Task: estimate the HSE06 result for Al on Si's site next to a vacancy of C in 3C-SiC in F-43m (remark: shallow levels aren't counted).
Answer: highest stable q 1 e and minimum stable charge 0 e

Q: What does HSE06 give for Al on Ga's site next to Zn on Ga's site in wurtzite GaN in P63mc (remark: shallow levels aren't counted)?
A: The highest stable q is 0 e and the minimum stable charge is -1 e.

Q: What does HSE06 give for a W substitutional on Hf neighboring a Ba substitutional on Hf (WHf–BaHf) in baddeleyite-type HfO2 (remark: the host may rearrange around Ba_Hf–W_Hf(+3); shallow levels aren't counted)?
A: The highest stable q is 3 e.